## Fe3YCa2O8 in #123
GAM results
N(E) within ~0.4 eV of EF: 0.301 states/eV per atom
electron spin polarization in an energy window around EF: -47.16 %
highest spin moment of any atom: 3.926 μB

## Co4La2SiGeN2 in #38, AFM, alternating (010) planes
HSE results
N(E) within ~0.4 eV of EF: 0.287 states/eV per atom
highest spin moment of any atom: 1.700 μB